DFT results

Q: What does PBEsol give for EuIrGe2 (space group R-3m)?
A: The calculated E_g is 0.00 eV.

Task: estimate the DD-r2SCANH result for gold indium sulfide (AuInS2) (space group R-3m, #166).
Answer: calculated smallest direct gap 2.266 eV

Q: What does mBJ give for LaY3O8 (space group Cm)?
A: The calculated E_g is 4.45 eV.

Task: estimate the PET-OMat-S (machine-learned potential) result for KTaAs2 (space group I-42d) (+1.6% biaxial strain in the (001) plane).
Answer: E_strain 1.458 meV/atom and average in-plane normal stress (+ tensile, − compressive) 0.424 GPa

Q: What does r2SCAN give for Ti4AsInN2 (space group P-6m2, #187)?
A: The density is 6.231 g/cc, the average nearest-neighbor distance is 2.276 Å, the length of lattice vector a is 3.141 Å, the lattice parameter c is 12.76 Å and the As-site bond length averaged over the 12 nearest neighbours is 2.861 Å.

Task: estimate the r2SCAN+D3(BJ) result for TaIrAl (space group I4mm).
Answer: mean atomic volume 15.0 Å³/atom

Q: What does PET-OMat-S (machine-learned potential) give for niobium vanadium iron antimonide (NbVFe2Sb2) (space group P-4m2, #115)?
A: The mean atomic volume is 17.0 Å³/atom.

Q: What does PBEsol give for cesium barium bromide (CsBaBr3) (space group Pnma, #62)?
A: The isotropic aggregate V_S is 1.210 km s⁻¹ and the elastic-constant Debye temperature T_D is 118.0 K.